formula; symmetry; case; method; computed widest gap near the Fermi level [eV]; computed gap between filled and empty levels [eV]
Sr2HfPtO6; C2/m; neutral Pt interstitial, 30-atom cell; LDA; 0.804; 0.804